Compound; Symmetry; Method; Conduction-band effective mass [m_e]
Ba2HfOS3; Immm; DFT-HSE06; 0.57